In the lab, CrFeO3 (R-3c) shows a density of 5 g/cm³. rhombohedral CrFeO3 (R3c, #161) was studied in DFT (PBE), where its cell parameter a equals 5.017 Å, its length of lattice vector c equals 13.62 Å, its D_calc equals 5.230 g cm⁻³, its nearest-neighbor distance averaged over all atoms equals 1.949 Å, its smallest first-neighbour distance of iron equals 1.949 Å and its longest Fe bond length in the first coordination shell equals 2.152 Å.
Within DFT (PBEsol), orthorhombic VNbO4 (Cmmm, #65) (+1.5% equibiaxial strain in (001)) is found to have a cell parameter a of 6.667 Å, a length of lattice vector b of 6.760 Å, a length of lattice vector c of 2.915 Å, a D_calc of 5.253 g cm⁻³, a nearest-neighbor distance averaged over all atoms of 1.982 Å and a smallest first-neighbour distance of vanadium of 1.964 Å.
Within DFT (PBE), tetragonal Ag3Cu3N2 (P-4m2, #115) is found to have a cell parameter a of 4.092 Å, a length of lattice vector c of 8.158 Å, a D_calc of 6.590 g cm⁻³, a nearest-neighbor distance averaged over all atoms of 2.008 Å, a smallest first-neighbour distance of copper of 1.898 Å and a longest Cu bond length in the first coordination shell of 2.046 Å.
As measured, unstrained MgSiP2 (chalcopyrite, I-42d) has a = 5.721 Å (298 K) and a density of 2.3 g/cm³ (298 K, X-ray). Within DFT (PBE), chalcopyrite MgSiP2 (-1.5% equibiaxial strain in (001)) is found to have a cell parameter a of 5.660 Å, a length of lattice vector c of 10.47 Å, a D_calc of 2.263 g cm⁻³, a nearest-neighbor distance averaged over all atoms of 2.330 Å, a smallest first-neighbour distance of silicon of 2.262 Å and a longest Si bond length in the first coordination shell of 2.262 Å.
Within DFT (PBE), monoclinic SnSi2O6 (C2, #5) is found to have a cell parameter a of 9.356 Å, a length of lattice vector b of 4.961 Å, a length of lattice vector c of 5.762 Å, a D_calc of 3.364 g cm⁻³, a nearest-neighbor distance averaged over all atoms of 1.676 Å and a β (conventional cell) of 90.66 degrees.
orthorhombic VNF (Cmmm, #65) was studied in DFT (PBEsol) (remark: not the ground state), where its cell parameter a equals 6.268 Å, its length of lattice vector b equals 6.962 Å, its length of lattice vector c equals 2.872 Å, its D_calc equals 4.449 g cm⁻³ and its nearest-neighbor distance averaged over all atoms equals 1.917 Å.
Within PBE+U, Ba2LaFe3O7 (Fmmm) is found to have a cell parameter a of 7.820 Å, a length of lattice vector b of 8.293 Å and a length of lattice vector c of 23.87 Å.
hexagonal WMoSe2Te2 (P-6m2, #187) (-2.25% equibiaxial strain in (0001)) was studied in PBE+D3(BJ), where its cell parameter a equals 3.311 Å, its length of lattice vector c equals 13.34 Å, its D_calc equals 9.086 g cm⁻³, its nearest-neighbor distance averaged over all atoms equals 2.618 Å, its smallest first-neighbour distance of tungsten equals 2.700 Å and its longest W bond length in the first coordination shell equals 2.700 Å.
Within DFT-LDA, orthorhombic WMoIrAg (Pmm2, #25) is found to have a cell parameter a of 2.738 Å, a length of lattice vector b of 4.445 Å, a length of lattice vector c of 4.890 Å, a D_calc of 16.18 g cm⁻³ and a nearest-neighbor distance averaged over all atoms of 2.736 Å.
trigonal TaNb2TiCo8 (P3m1, #156) (+1.5% uniaxial deformation along [0001]) was studied in DFT (PBE), where its cell parameter a equals 4.734 Å, its length of lattice vector c equals 7.818 Å, its D_calc equals 9.697 g cm⁻³, its nearest-neighbor distance averaged over all atoms equals 2.489 Å, its smallest first-neighbour distance of titanium equals 2.774 Å and its longest Ti bond length in the first coordination shell equals 2.903 Å.
Within DFT (PBE), MgCdZn2O4 (Pm) (+0.8% biaxial strain in the (001) plane) is found to have a cell parameter a of 5.471 Å, a length of lattice vector b of 3.389 Å, a length of lattice vector c of 5.829 Å, a D_calc of 5.094 g cm⁻³, a nearest-neighbor distance averaged over all atoms of 2.024 Å and a smallest first-neighbour distance of zinc of 1.973 Å.
Within DFT (PBEsol), monoclinic In2Ga3AlP6 (Cm, #8) (+0.8% equibiaxial strain in (100)) is found to have a cell parameter a of 20.39 Å, a length of lattice vector b of 3.969 Å, a length of lattice vector c of 6.545 Å, a D_calc of 4.087 g cm⁻³, a nearest-neighbor distance averaged over all atoms of 2.391 Å and a smallest first-neighbour distance of phosphorus of 2.325 Å.
Within DFT (PBEsol), Li4Ti2SiGeO10 (P-4m2) is found to have a cell parameter a of 6.517 Å, a length of lattice vector c of 4.409 Å, a D_calc of 3.406 g cm⁻³, a nearest-neighbor distance averaged over all atoms of 1.776 Å, a smallest first-neighbour distance of lithium of 2.040 Å and a longest Li bond length in the first coordination shell of 2.044 Å.
As measured, KCrS2 (R-3m) has a = 3.618, c = 21.16 Å (α-NaFeO2 type, hexagonal axes). Within DFT (PBEsol), KCrS2 (R-3m) is found to have a cell parameter a of 3.609 Å, a length of lattice vector c of 20.88 Å, a D_calc of 3.283 g cm⁻³ and a nearest-neighbor distance averaged over all atoms of 2.580 Å.
Within r2SCAN meta-GGA, rhombohedral HgZnSTe (R3m, #160) is found to have a cell parameter a of 4.204 Å, a length of lattice vector c of 21.29 Å, a D_calc of 6.506 g cm⁻³ and a nearest-neighbor distance averaged over all atoms of 2.541 Å.
Within DFT (PBE), FeCoB2 (Pmn21) (+0.75% biaxial strain in the (001) plane) is found to have a cell parameter a of 3.013 Å, a length of lattice vector b of 5.357 Å, a length of lattice vector c of 3.935 Å, a D_calc of 7.132 g cm⁻³, a nearest-neighbor distance averaged over all atoms of 1.961 Å and a smallest first-neighbour distance of boron of 1.816 Å.